Simulation summary

When W on Ta's site in B-Ta2O5 (C2/c) is calculated with HSE06 hybrid DFT, the minimum W–O interatomic distance in charge state -2 is 1.96 angstrom, the tungsten displacement from the lattice site in the -2 charge state is 0.13 angstrom, the minimum W–O interatomic distance in charge state -3 is 1.98 angstrom and the tungsten displacement from the lattice site in the -3 charge state is 0.30 angstrom.
When planar-constrained hexagonal h-Al0.67Sc0.33N doped with Ge on 18.8% of cation sites and charge-balanced by 6.25% cation vacancies (fully relaxed, single Al20Sc16Ge9N48 SQS) is calculated with DFT-LDA (remark: not checked against measurements), the ΔE relative to wurtzite is 83.2 meV per formula unit.
We ran r2SCAN meta-GGA on a Zn atom (bonded to 4 O; 3.86 Å from the defect) at an O vacancy (charge 0; the missing O was bonded to 1 Ga and 3 Zn; nearest metals Zn at 1.5 Å, Ga at 1.6 Å, Zn at 2.2 Å, Zn at 2.6 Å and Zn at 2.8 Å) in amorphous oxide with a metal composition of In:Ga:Zn = 1:1:4 (remark: such values missed their lab check; a learned potential made the glass; includes a lasting rearrangement of the glass) and found that its C_Q(⁶⁷Zn) is 10.6 MHz and its quadrupole asymmetry parameter η is 0.61.
We ran ωB97M(2)//PBE0-D3(BJ) on the gas-phase reaction IrCp(CO)(CNMe) → IrCp(CO) + CNMe (CNMe: methyl isocyanide) (remark: not checked against measurements; a ground state's spin is unsure) and found that its bond dissociation enthalpy at 298 K is 300.9 kJ mol⁻¹.
We ran PBE0-D3(BJ)//ωB97X-D3(BJ) on the gas-phase ion-pair formation e⁻ + SiCl(NMe2) → SiCl⁺ + NMe2⁻ + e⁻ (remark: not checked against measurements) and found that its thermochemical threshold E_th(0 K) is 10.95 eV.
We ran HSE06 on r2SCAN geometries on an H atom (neighbours Ga at 1.69 Å (which has 3 O), In at 2.12 Å (5 O); nearest O at 2.64 and 2.79 Å) at an O vacancy holding two H (charge +2; as one H on metal and a hydroxyl; the missing O was bonded to 2 In, 1 Ga and 1 Zn; nearest metals Ga at 1.9 Å, In at 2.2 Å, In at 2.6 Å, Zn at 2.6 Å and Zn at 3.5 Å) in amorphous InGaZnO4 of low density (4.75 g/cm³) (remark: such values missed their lab check, which had only other elements; a learned potential made the glass) and found that its quadrupolar coupling C_Q(²H) is 0.046 MHz and its quadrupole asymmetry parameter η is 0.52.
When an N atom (bonded to 2 C and Si) of intact adsorbed SiH(NMe2)3 on bare Si(100) in the p(2×2) buckled-dimer reconstruction (θ = 0.85 nm⁻²) is calculated with r2SCAN on r2SCAN+rVV10 geometries (remark: at best metastable, as a reacted form is lower), the Bader effective charge of nitrogen in the ground state is -1.56 e, the Bader charge on core-ionised N, counting the hole's positive charge is -1.35 e and the adsorbate Bader electron gain in the core-hole state (overstates charge transfer) is 0.22.
When an O atom (bonded to 2 Ga and 1 Zn at 1.82 to 1.95 Å) in amorphous Ga-Zn mixed oxide with a molar Ga-to-Zn ratio of 1:2 (quenched structure 2, no defects) is calculated with HSE06 on r2SCAN geometries (remark: such values missed their lab check; a learned potential made the glass), the C_Q(¹⁷O) is 5.22 MHz.
We ran r2SCAN+rVV10 on a freestanding ZrO2 membrane with (-111) faces and 5 cation layers, derived from the monoclinic P21/c polymorph (with 1 × (3 O → 2 N) substitution on each surface per 44 Å² cell) (remark: not checked against measurements; the k-mesh can miss a band edge) and found that its mean IE of the two faces is 5.85 eV, its electron affinity χ (two-surface average) is 2.06 eV and its calculated E_g (counting any surface states) is 3.79 eV.
We ran PBEsol at r2SCAN's lattice on interstitial Si (Si_i) in zinc-blende SiGe (F-43m, no. 216) (an ordered alloy, charge 0, C1 symmetry) and found that its mean separation of the defect's silicon atom from 3 neighbouring silicon atoms in a cell of 64 lattice sites sampled at one k-point is 2.369 angstrom.
When an excess nitrogen atom in a-Ta4N5 (averaged over the simulated samples, no tunneling contribution) is calculated with PBEsol + harmonic transition-state theory on rescaled r2SCAN geometries and vibrations (remark: not checked against measurements; the glass itself settled at a site, which makes this unsure; a most stable site has a host atom moved to another place, and a lower one may have been missed; an unconverged hop may be higher; exchange with the host's own atoms wasn't searched, and may be easier; for H in metallic glasses such barriers are mostly above the measured ones; a learned potential made the glass; may be off by several orders of magnitude), the common logarithm of the diffusion coefficient D (m² s⁻¹) at 25 °C is -66.9, the common logarithm of the diffusion coefficient D (m² s⁻¹) at 100 °C is -54.7 and the common logarithm of the diffusion coefficient D (m² s⁻¹) at 400 °C is -33.2.
We ran scalar-relativistic LDA on an isolated pair of neutral O and Kr atoms (lowest electronic state found, relative to the separate atoms) (remark: not checked against measurements) and found that its E_int at R = 0.15 Å is 9600.7 eV, its E_int at R = 0.2 Å is 5558.1 eV, its E_int at R = 0.25 Å is 3582.8 eV, its E_int at R = 0.3 Å is 2374.7 eV, its E_int at R = 0.35 Å is 1617.9 eV and its E_int at R = 0.4 Å is 1135.7 eV.
We ran BEEF-vdW on rescaled rev-vdW-DF2 geometries on substitutional Ta on one Al site 2.3 Å below the Al-terminated θ-CuAl2(001) surface (remark: the same calculation in rev-vdW-DF2 missed its lab check on pure metals) and found that its Ta-for-Al substitution energy vs. solid tantalum and aluminum is 0.63 eV and its energy change on moving the impurity to this site from an equivalent site 4.7 Å below the surface is 0.22 eV.
When orthorhombic Hf0.5Zr0.5O2 (Pbcn, nonpolar) doped with 12.5 cation% Al and 6.25 anion% F (fully relaxed, single Hf14Zr14Al4O60F4 SQS) is calculated with r2SCAN+rVV10 (remark: not checked against measurements), the shortest pseudocubic lattice parameter is 4.962 angstrom, the intermediate-length cell edge in the pseudocubic setting is 5.100 angstrom and the longest cell edge in the pseudocubic setting is 5.312 angstrom.
When a free-standing 0.73 nm thick (11-20) film of TaN (P-6m2) (5 atomic layers) is calculated with r2SCAN meta-GGA (remark: this method missed its lab check on elements' work functions; magnetic here, unlike the bulk, perhaps spuriously), the work function is 4.33 eV.
We ran r2SCAN+rVV10 on SiCl4 on β-Si3N4(0001) with 6.0 Si-H and 6.0 NH per nm² (not dissociated, surface concentration 0.67E14 cm-2) and found that its adsorbate net charge from Bader analysis is 0.00 e and its adsorption-induced vacuum level shift is -0.04 eV.